{"formula": "bare rutile TiO2(110)", "case": "N atom (in H3N2; bonded to H and N, and to Ti of the surface; accepting an H bond from O) of the adsorbed product of the step N2H4 → NHNH2* + H* (N2H4 dissociates at a bond to H), coverage 0.87 per nm²", "xc": "PBEsol ΔSCF on r²SCAN+rVV10 geometries", "remark": "not checked against measurements; the product may have lower forms", "N 1s BE shift (reference: N attached to N and 2 H in N2H4 vapor) [eV]": -1.64}
{"formula": "Si-Ge bond-breaking step in wet etching of SiGe (modeled by the Si(GeH3)(OH)2-GeH3 cluster) by liquid water", "case": "6 further explicit waters, in pure water, associative path", "xc": "ωB97M-V/SMD//B3LYP-D4", "remark": "this method missed its lab check", "electronic energy change from the isolated reactants to the product complex [kJ/mol]": -134.3}
{"formula": "Al(N(CH3)2)2F on an Al-terminated D0₂₃-ZrAl3(110) slab", "xc": "optB88-vdW//rev-vdW-DF2", "remark": "the same calculation in rev-vdW-DF2 missed its lab check on binding energies", "harmonic Gibbs free energy of adsorption at 10 Pa and 200 °C [eV]": -1.54, "harmonic Gibbs free energy of adsorption at 10 Pa and 300 °C [eV]": -1.22, "harmonic Gibbs free energy of adsorption at 10 Pa and 400 °C [eV]": -0.90}
{"formula": "Mo2C", "sg": "Pbcn", "case": "substitutional tin on the carbon site", "xc": "PBEsol on r²SCAN geometries", "remark": "not checked against measurements", "solution energy of Sn relative to bulk Sn and diamond [eV]": 7.52}
{"formula": "wurtzite GaN", "sg": "P63mc", "case": "substitutional aluminum on the gallium site paired with a nitrogen vacancy, net spin 0 μB at charge +3 and 1 μB at charge +2", "xc": "HISS", "remark": "one charge is never the lowest (negative U); the pair isn't bound at some charges", "ΔQ (+3/+2) [amu^½ Å]": 3.79, "maximum atomic displacement between charge states +3 and +2 [Å]": 0.30}
{"formula": "insertion channel of the gas-phase GeH2 + AlH(CH3)2 reaction leading to Al(GeH3)(CH3)2", "xc": "collision theory for hard spheres 5 Å across", "remark": "not checked against measurements; no saddle was found, and the real rate may be far lower; may be far slower at low pressure", "base-10 logarithm of an upper limit to the limiting high-pressure rate constant k∞ in cm³ molecule⁻¹ s⁻¹ at 100 °C": -9.4, "base-10 logarithm of an upper limit to the limiting high-pressure rate constant k∞ in cm³ molecule⁻¹ s⁻¹ at 200 °C": -9.4, "base-10 logarithm of an upper limit to the limiting high-pressure rate constant k∞ in cm³ molecule⁻¹ s⁻¹ at 300 °C": -9.3, "base-10 logarithm of an upper limit to the limiting high-pressure rate constant k∞ in cm³ molecule⁻¹ s⁻¹ at 400 °C": -9.3}
{"formula": "slab of Ge(110) whose top-layer atoms are each capped with one H", "case": "etch step (*Ge)(*GeH)2Ge(CH3) + HF(g) → (*Ge)(*GeH)GeF(CH3) + *GeH2 (HF breaking the Ge-Ge chain bond), 1.36 nm² cell", "xc": "RPBE//r²SCAN+rVV10", "remark": "r2SCAN+rVV10 missed its lab check on barriers", "activation energy from the adsorbed state [eV]": 2.35, "relative TS energy (separated reactants = 0) [eV]": 2.31, "reverse barrier [eV]": 1.05}
{"formula": "near-interface Ge dangling bond with three Ge back-bonds at SiO2/Ge(001)", "case": "0.7 Å into the Ge from interface 1, total charge 0, reaction: Ge• + HCl → Ge-Cl + H", "xc": "HISS", "remark": "one path at one site in one model; an end point may not be fully relaxed; not checked against measurements", "ΔE_rxn (separated reactants → separated products) [eV]": 1.46}
{"formula": "bare Co(0001)", "case": "Cl atom (bonded to Ti, and to Co of the surface; one of 2 alike) of intact adsorbed TiCl4, coverage 1.19 per nm²", "xc": "PBEsol ΔSCF on r²SCAN+rVV10 geometries", "remark": "not checked against measurements", "ΔBE(Cl 2p3/2) vs. Cl bonded to Ti in TiCl4(g) (adsorbate-free surface work function Φ added) [eV]": -2.51}
{"formula": "amorphous Ga-Zn oxide (Ga:Zn = 5:1)", "case": "Zn atom (bonded to 4 O; 3.38 Å from the defect) at an O vacancy (charge +2; the missing O was bonded to 2 Ga and 1 Zn; nearest metals Zn at 2.1 Å, Ga at 2.4 Å, Ga at 2.6 Å, Ga at 2.9 Å and Ga at 3.2 Å)", "xc": "r²SCAN", "remark": "not checked against measurements; a learned potential made the glass; without the cell's charged background, about 0.2 eV higher per unit of positive charge; with the core hole its sign may differ", "initial-state contribution to the Zn 1s binding energy shift from the average over Zn atoms in the defect-free film [eV]": 0.67, "Zn 1s binding energy shift in the initial-state approximation, relative to the same atom without the defect [eV]": -0.02}
{"formula": "amorphous In-Ga-Zn oxide (In:Ga:Zn = 2:1:1)", "case": "O atom (bonded to 2 In and 1 Ga; 3.83 Å from the defect) at an O vacancy (charge 0; the missing O was bonded to 3 In and 1 Zn; nearest metals Zn at 1.5 Å, In at 2.1 Å, In at 2.1 Å, In at 2.6 Å and In at 3.5 Å)", "xc": "HSE06 on r²SCAN geometries", "remark": "such values missed their lab check; a learned potential made the glass; it may ionize in a larger cell", "oxygen-17 quadrupolar coupling C_Q [MHz]": 5.53}
{"formula": "Pt", "sg": "Fm-3m", "case": "in shear on (110) along [1-10], other stresses relaxed", "xc": "r²SCAN", "remark": "a lower, probably false magnetic state was set aside; past the first instability in r2SCAN", "shear-induced dilatation at 7% shear strain [%]": 0.2, "shear-induced dilatation at 10.5% shear strain [%]": 0.3, "shear-induced dilatation at 14% shear strain [%]": 0.5, "shear-induced dilatation at 17.5% shear strain [%]": 0.7, "shear-induced dilatation at 19.2% shear strain [%]": 0.8, "shear-induced dilatation at 20.1% shear strain [%]": 0.8}
{"formula": "bilayer of GaSe-type Ga2SSe (S-Ga-Ga-Se from the bottom) on GaSe-type Ga2SSe (Se-Ga-Ga-S from the bottom) sliding from AbbA BaaB to AbbA CbbC stacking", "case": "sites lettered from the bottom, anions in capitals", "xc": "rev-vdW-DF2", "remark": "not checked against measurements; sensitive to the choice of valence shells", "interlayer binding energy (in AbbA CbbC stacking) [meV/Å²]": 15.63, "barrier to interlayer sliding starting from AbbA CbbC stacking [meV per unit cell]": 17.15, "sliding barrier per area (out of AbbA CbbC stacking) [meV/Å²]": 1.453, "activation energy for interlayer sliding from AbbA BaaB stacking [meV per unit cell]": 13.13, "peak interlayer shear stress (out of AbbA CbbC stacking) [MPa]": 345}
{"formula": "stibnite Sb2S3", "sg": "Pnma", "case": "substitutional chlorine on the sulfur site, on the 4c site with 3 Sb neighbours at a mean 2.75 Å, in the growth that favours it most, with chemical potentials relative to the elements of -1.52 eV for Cl and -0.53 eV for S", "xc": "r²SCAN+rVV10 with HSE06 band edges", "remark": "not checked against measurements", "formation energy in the +1 charge state with the Fermi level at the valence band maximum [eV]": -0.86, "formation energy in the 0 charge state with the Fermi level at the valence band maximum [eV]": 0.88, "formation energy in the -1 charge state with the Fermi level at the valence band maximum [eV]": 1.99, "defect formation energy E^f for a mid-gap Fermi level [eV]": 0.05}
{"formula": "Ag-doped Σ3 (111)[1-10] symmetric tilt grain boundary of fcc Rh", "case": "one solute atom per 0.75 nm²", "xc": "r²SCAN", "remark": "only its sign was checked against measurements; the host has moments that may be an artifact", "Rice-Wang change in work of separation per solute atom, solute at its most stable site on either fracture surface (negative if embrittling) [eV]": -0.98, "Δ(2γ_int), solute at its most stable site on either fracture surface [J/m2]": -0.21}
{"formula": "hydroxylated m-HfO2(-111) with terminal and bridging OH coverages of 2.3 and 2.3 nm⁻²", "case": "surface O atom (bonded to 2 Hf, and to Si of the adsorbate; 0.6 Å below the adsorbate-free surface's top heavy atom) beside reacted SiI4 (split into I3Si (on Hf and O) and I (on Hf)), coverage 0.76 per nm²", "xc": "r²SCAN+rVV10", "remark": "other products may be lower", "shortest O–Hf bond [Å]": 2.20, "distance from O to its farthest bonded Hf neighbor [Å]": 2.26, "oxygen–silicon bond distance to the adsorbate [Å]": 1.60}
{"formula": "amorphous Hf2Si2O5N2", "case": "reaction Hf-N + HCl → Hf-Cl + H-N of one molecule with one Hf-N bond, lowest found in a search over such bonds", "xc": "r²SCAN on r²SCAN+rVV10 geometries", "remark": "the same calculation in r2SCAN+rVV10 missed its lab check on reaction energies; a learned potential made the glass; the search is unsure in glasses with a metal; the attacked bond doesn't fully break", "energy of reaction from the separated gas molecule and glass, negative when energetically favored [eV]": -1.10}
{"formula": "Al on In's site with added F near the interface of amorphous HfO2 on amorphous In2O3", "case": "6.7 Å into the amorphous In2O3 from interface 1", "xc": "r²SCAN", "remark": "one site in one model; includes a wider rearrangement of the stack; not checked against measurements", "fluorine binding energy with respect to interstitial F 5.8 Å into amorphous In2O3 (positive = bound), Fermi level at the valence-band maximum of amorphous In2O3 [eV]": 1.60, "Eb(F) referenced to F interstitial 5.8 Å inside a-In2O3, bound > 0, EF = midgap of a-In2O3 [eV]": 0.48, "binding energy of F relative to interstitial F at 5.8 Å into the amorphous In2O3, positive for bound, EF at the a-In2O3 CBM [eV]": -0.14}
{"formula": "gas-phase reaction Ga(CH3)2I + HI → Ga(CH3)I2 + CH4", "xc": "ωB97M-V//ωB97X-D3(BJ)", "remark": "this method missed its lab check on activation energies", "H(TS) − H(separated reactants) at 298 K on the singlet (S = 0) surface [kJ/mol]": 42.9}
{"formula": "Sn-doped AlSb (F-43m, 5.4×10²⁰ cm⁻³, 3.12% of Al sites substituted)", "case": "periodic array of neutral dopants, at the undoped r2SCAN+rVV10 lattice, no spin-orbit coupling", "xc": "HSE06 on r²SCAN geometries", "remark": "not checked against measurements; one dopant per cell can't show mixed charge states", "number of itinerant carriers in the host bands per dopant": 0.00}
{"formula": "uncoated NiAl(110) substrate", "case": "ordered monolayer of the sulfonic acid C12H26O3S (R-SO3H → RSO3* + ½ H2, R = dodecyl), 3.46 molecules per nm², 2 per cell", "xc": "rev-vdW-DF2", "remark": "not checked against measurements", "reaction energy per molecule relative to the uncoated surface and gas-phase molecules (negative = favorable) [eV]": -2.76, "reaction energy per unit area relative to the uncoated surface and gas-phase molecules (negative = favorable) [eV/nm²]": -9.6, "surface work function prior to functionalisation [eV]": 4.92}
{"formula": "zinc blende Si0.5Ge0.5", "case": "fluorine in an interstitial position paired with oxygen in an interstitial position, an ordered alloy, charge +1, Cs symmetry, local vibrational mode: the highest of 5, mainly a stretch of Si-O", "xc": "r²SCAN", "harmonic ¹⁶O → ¹⁸O isotope shift for the defect O atom [1/cm]": -38.9, "²⁸Si→³⁰Si isotope shift of the harmonic frequency for one Si atom 1.61 Å from the defect's O [1/cm]": -9.2}
{"formula": "sinoite (Si2N2O)", "case": "substitutional aluminum on the silicon site paired with substitutional boron on the silicon site, charge +1, spin 3/2, about C1 symmetry, nucleus: N with 2 Si at 1.77 Å and 1 Al at 1.90 Å, 2.99 Å from the atom with the most spin", "xc": "HSE", "¹⁴N principal hyperfine coupling constant (smallest in magnitude) [MHz]": -4.01, "¹⁴N principal hyperfine coupling constant (middle by magnitude) [MHz]": -4.18, "¹⁴N HFC tensor principal value of greatest magnitude [MHz]": 32.1, "core-polarization correction to the ¹⁴N Fermi-contact hyperfine coupling [MHz]": -11.9}
{"formula": "OH-terminated α-Al2O3(0001) with 15.3 bridging OH nm⁻²", "case": "band of the O-H stretch of weakly hydrogen-bonded OH bonded to two Al (the lower in wavenumber of 2 such; one mode per cell) at the reacting site before the step O-SiMe3* + TiCl4 → O-TiCl3* + SiMe3Cl (earlier: SiMe3(NMe2) binds at O-H and loses NMe2 as HNMe2), 1.4 nm² cell", "xc": "r²SCAN+rVV10", "mean internuclear distance r of the bonds taking part in the stretch [Å]": 0.957, "axial component of the bond's Cartesian interatomic force constant [eV/Å²]": 50.4, "d(H···C) [Å]": 2.28}